ordered W0.5Mo0.5O2 (P-6m2, hexagonal) was studied in r2SCAN meta-GGA, where its harmonic mean of the directional hole effective masses equals 0.493 m_e.
tetragonal calcium titanate (-3% [110] uniaxial strain, lateral dimensions fixed) was studied in DFT (PBEsol), where its harmonic mean of the directional hole effective masses equals 0.648 m_e.
AlBPSb (R3m) was studied in PBEsol+D3(BJ), where its harmonic mean of the directional hole effective masses equals 0.255 m_e.
ordered Mg0.75Zn0.25O (Pm-3m, cubic) (applied [001]–[110] shear of +2.25%) was studied in DFT (PBEsol) (remark: doubtful), where its harmonic mean of the directional hole effective masses equals 0.941 m_e.
magnesium pyrophosphate (C2/m, monoclinic) (constrained to the Mg2As2O7 lattice) was studied in DFT (PBEsol) (remark: doubtful), where its harmonic mean of the directional hole effective masses equals 2.588 m_e.
Within WC, MgCdZnSe3 (P3m1, trigonal) (constrained to the MgCdZnS3 lattice) is found to have a harmonic mean of the directional hole effective masses of 0.325 m_e.
magnesium titanate (C2/c, monoclinic) was studied in DFT (PBE) (remark: doubtful), where its harmonic mean of the directional hole effective masses equals 3.284 m_e.
wurtzite gallium phosphide (P63mc, hexagonal) (uniaxial strain ε = +0.8% along [11-20]) was studied in PW91, where its harmonic mean of the directional hole effective masses equals 0.259 m_e. Experiment gives unstrained GaP (F-43m) a hole mass of 0.6 m_e (single value).
Within GLLB-SC, CuPt-ordered Ga2PAs (R3m) (+2.25% biaxial strain in the (0001) plane, other dimensions held) is found to have a harmonic mean of the directional hole effective masses of 0.126 m_e.
Janus SnSSe (under biaxial strain of +1.5% in the (0001) plane) was studied in DFT-LDA (remark: doubtful), where its harmonic mean of the directional hole effective masses equals 0.532 m_e.
Within DFT (PBEsol), GeSi11 (P3m1, trigonal) (remark: doubtful: the gap is so narrow that the bands may be inverted) is found to have a harmonic mean of the directional hole effective masses of 0.240 m_e.
ordered W0.5Mo0.5O3 (Pmm2, orthorhombic) was studied in r2SCAN meta-GGA (remark: doubtful), where its harmonic mean of the directional hole effective masses equals 1.679 m_e.
PbMgSeTe (R3m) was studied in revPBE, where its harmonic mean of the directional hole effective masses equals 0.292 m_e.
Within DFT (PBE), Li2ZrWO6 (R3, rhombohedral) (under biaxial strain of -3% in the (0001) plane) is found to have a harmonic mean of the directional hole effective masses of 1.905 m_e, an energy relative to the unstrained structure of 14.41 meV atom⁻¹ and an average in-plane stress (tensile positive) of -6.932 GPa.
Within DFT (PBE), zinc metavanadate (C2, monoclinic) is found to have a harmonic mean of the directional hole effective masses of 2.370 m_e.
BaSrTi2O6 (P4/mmm) (+3.6% biaxial strain in the (110) plane, other dimensions held) was studied in DFT-LDA (remark: doubtful), where its harmonic mean of the directional hole effective masses equals 1.186 m_e.